- Pt3Hg (Pm-3m, no. 221), (111) surface plane, 6.9-Å-thick slab: DFT (r2SCAN) average DOS within approximately ±0.2 eV of the Fermi level 1.030 states/eV per atom